Calculated properties

When LaMgPd [P-62m, no. 189] is calculated with r²SCAN, the crystallographic density Dx is 6.21 g/cc, the formation energy with respect to competing phases is -11 meV atom⁻¹, the atomization energy per atom is 3.91 eV atom⁻¹ and the density of states at the Fermi level is 0.72 per eV per atom.
We ran GGA-PBEsol on NaBe2P2 [P-3m1, no. 164] and found that its logarithmically averaged phonon energy ħω_log is 11.9 meV, its defect-free London length λL is 62 nm, its intrinsic coherence length ξ0 is 152 nm, its relative spread of the superconducting gap Δk across the Fermi surface is 35 % and its product λ⟨ω²⟩ of EPC constant and mean square phonon frequency is 554 meV².